First-principles data

Task: estimate the r2SCAN ΔSCF on r2SCAN+rVV10 geometries result for an In atom (in C6H15InN; bonded to 2 C and N, and to O of the surface) of reacted (3-dimethylaminopropyl)dimethylindium (split into C6H15InN (on O) and CH3 (on In)) on bare amorphous InGaZnO4 (coverage 0.86 per nm²) (remark: its lab check passed, but had no case like this; one small patch, and a learned potential made the glass; its calibration, in a metal, may not carry over; other products may be lower).
Answer: EB(In 3d5/2) (adsorbate-free surface E_vac = 0, calibrated to one experimental line) 450.39 eV

Q: What does HSE06 ΔSCF on r2SCAN+rVV10 geometries give for fluorinated bixbyite In2O3(111), with 10.1 F per nm² (remark: its lab check passed, but had no case like this; one of several forms of this termination; its calibration, in a metal, may not carry over)?
A: The In 3d5/2 core-level binding energy of an interior atom about 5 Å below the surface (relative to vacuum, calibrated against one experimental peak) is 450.62 eV.